First-principles data

formula & space group & functional & result \\
\hline
In$_3$Te$_2$Se & I4/mmm & r²SCAN+rVV10 & average phonon frequency of the In atoms 81 cm⁻¹; average phonon frequency of the Te atoms 89 cm⁻¹; average phonon frequency of the Se atoms 90 cm⁻¹ \\
SrPd(SeO$_3$)$_2$ & C2/c & r²SCAN & average phonon frequency of the Sr atoms 122 cm⁻¹; average phonon frequency of the Pd atoms 189 cm⁻¹; average phonon frequency of the Se atoms 247 cm⁻¹; average phonon frequency of the O atoms 432 cm⁻¹ \\